First-principles data

r2SCAN on HSE06 geometries predicts that the Mg-Mg pair (Mg(Al)–Mg(Al)) in theta-Al₂O₃ (charge 0, spin 1, on the Al site with 6 O at a mean 1.93 Å and the Al site with 6 O at a mean 1.93 Å, about Ci symmetry, nucleus: Al with 4 O at 1.73 to 1.82 Å, 1.82 Å from the atom with the most spin, mean of 2 alike) has a quadrupole coupling constant CQ(²⁷Al) of 8.66 MHz and a N↑ − N↓ in the atom's Voronoi cell of -0.004 electrons.